DFT results

| compound | symmetry | method | V/N [Å^3/atom] |
|---|---|---|---|
| InGa₃P₃As | Amm2 | PBE+D3 | 22.9 |